Compound; Space group; Case; Functional; Remark; Distance between P and its nearest neighbor Ti in the -3 charge state [Å]
Pb2ZrTiO6; R3m; interstitial P; DFT (r2SCAN); the guest may have taken a host atom's site; 2.37